When Ni(iPr-amd)2* -> Ni(CH3CH(CH2)NC(CH3)NCH(CH3)CH3)(iPr-amd)* + H* on NiAl(110) (Al/Ni termination) precovered with 1.8 CH3CH(CH2)CH3 per nm² (1.64 nm² cell, iPr-amd: N,N'-diisopropylacetamidinate) is calculated with harmonic transition-state theory on optB88-vdW//rev-vdW-DF2 (remark: the same calculation in rev-vdW-DF2 missed its lab check on clean surfaces' barriers; may be too fast, as any rise to the separated fragments isn't counted), the decadic logarithm of the forward rate coefficient in s⁻¹ at 200 °C is 2.0, the decadic logarithm of the forward rate coefficient in s⁻¹ at 300 °C is 3.9 and the decadic logarithm of the forward rate coefficient in s⁻¹ at 400 °C is 5.3. We ran r2SCAN-D4//ωB97X-D3(BJ) on the gas-phase dissociative electron attachment e⁻ + PtCpMe3 → PtMe3⁻ + Cp (remark: not checked against measurements) and found that its thermochemical reaction threshold ΔE(0 K) is 1.25 eV. When the reaction MoCp2Cl2(g) + 10/3 O3(g) → Mo(s) + Cl2(g) + 10 CO(g) + 5 H2(g) is calculated with CCSD(T) with measured sublimation enthalpies, the ΔH_r at 298 K is -16.89 eV. We ran HISS on Ti_W in tungstenite (tungsten disulphide) (space group #194) (net magnetization 0 μB (q = 0), 1 μB (q = -1)) (remark: such values missed their lab check) and found that its E_em^vert (e⁻ capture, initial q = 0) is 1.53 eV, its vertical photoionization energy for electron emission from charge state -1 is 1.55 eV, its vertical optical emission energy, defect to valence band, charge -1 before capture is 0.10 eV and its vertical photoionization energy for hole emission from charge state 0 is 0.12 eV. When an ordered monolayer of the thiol C8H18S (R-SH → RS* + ½ H2, R = octyl) on bare (111)-oriented nickel surface is calculated with BEEF-vdW on rev-vdW-DF2 geometries (remark: not checked against measurements; a small difference, which magnifies errors), the reaction energy ΔE_r per molecule inserted into the monolayer (from 3.85 to 4.81 molecules/nm², negative if downhill) is -2.0 eV and the reaction energy ΔE_r per molecule inserted into the monolayer (from 4.81 to 5.50 molecules/nm², negative if downhill) is -1.9 eV. We ran HSE06 on a complex of antisite Si on the C sublattice and vanadium on the Si site in 4H-silicon carbide (most favourable atomic arrangement for each defect charge) (remark: not checked against measurements) and found that its lowest principal value of the force dipole tensor at defect charge q = 0 (positive when it dilates the crystal) is 13.8 eV, its second-largest principal component of the elastic dipole tensor for charge state 0 (positive if the defect expands the lattice) is 29.0 eV and its P_1 in the 0 charge state (elastic dipole principal values ordered P_1 ≥ P_2 ≥ P_3, positive for dilatation of the crystal) is 29.3 eV. We ran r2SCAN on HSE06 geometries on Mg_B-Vac_N in c-boron nitride (charge -1, spin 1/2, about Cs symmetry, nucleus: B with 3 N at 1.54 to 1.55 Å, with the most spin) (remark: in a test radical the isotropic part was over 25% off the all-electron value) and found that its isotropic component of the boron-11 hyperfine interaction is 289 MHz and its ¹¹B anisotropic hyperfine constant b (A∥ = a + 2b) is 41.2 MHz. We ran HSE06 on Bi on In's site in zinc-blende InP (space group F-43m) (net spin 1 μB at charge +1 and 0 μB at charge 0) and found that its ε(1+/0) − E_v is 0.75 eV and its E_c − ε(1+/0) is 0.60 eV. When an In atom (bonded to 6 O at 2.09 to 2.53 Å) in In-Ga-Zn oxide (amorphous, 1:3:6 metal atomic ratio) (pristine structure from quench run 5) is calculated with r2SCAN (remark: such values missed their lab check, which had only other elements; a learned potential made the glass), the ¹¹⁵In quadrupolar coupling constant C_Q is 273 MHz and the asymmetry parameter of the nuclear quadrupole interaction is 0.77. When an O atom (bonded to 3 Ga; 2.63 Å from the defect) at an O vacancy with one H 3.2 Å away (charge -1; as H on metal; the missing O was bonded to 3 Ga; the metals nearest to the vacant site are Ga at 1.6 Å, In at 1.8 Å, Ga at 2.1 Å, Ga at 3.1 Å and Ga at 3.4 Å) in amorphous In-Ga-O with In:Ga = 1:5 is calculated with LAK on r2SCAN geometries (remark: such values missed their lab check; a learned potential made the glass; metals trap two of the electrons, and in HSE06 such forms are almost never as stable as charge +1), the ¹⁷O C_Q is 5.57 MHz. We ran r2SCAN+rVV10 + transition-state theory with a kT/h prefactor on an O vacancy near the interface of SiO2 on the polar faces of 4H-SiC (3.1 Å into the amorphous SiO2 from interface 1, the Si face, (0001), of 4H-SiC against SiO2, total charge 0, reaction: Si-Si + NH3 → Si-NH2 + H-Si) (remark: one path at one site in one model; the bonds that change differ from those named; an end point may not be fully relaxed; the products have a lower arrangement; not checked against measurements) and found that its log10 of the backward rate constant in s⁻¹, including ZPE correction, at 125 °C is -12.6 and its log10 of the backward rate constant in s⁻¹, including ZPE correction, at 400 °C is -2.0. We ran r2SCAN+rVV10 on the reaction In (second layer) + Si (top layer) → In (top layer) + Si (second layer) (direct exchange between the top two layers; the two bonded atoms swap places directly, with no adatom or vacancy to help) on 2×1-reconstructed clean Si(001) surface at −3.0% biaxial in-plane strain (A = 2.22 nm² per surface cell) (remark: the surface rearranged as it relaxed) and found that its zero-point vibrational energy correction to E_a, relative to an intermediate is -0.04 eV and its zero-point vibrational contribution to the energy of reaction is 0.01 eV.